First-principles data

1. PbAl9P9Te2S36 [#1]: HSE06 with spin-orbit coupling HSE06 k-linear spin-splitting coefficient at the CBM 1.41 eV Å, overall uniaxial spin fraction at the conduction band minimum in HSE06 63 %, offset of the smallest direct gap above the band gap from the HSE06 hybrid functional with spin-orbit interaction 0.23 eV, overall proportion of VBM spin polarization along one axis from HSE06 99 %, valley splitting energy at the top of the valence band with the HSE06 hybrid functional 0.000 meV, Rashba character of the spin texture around the conduction band minimum in HSE06 1 %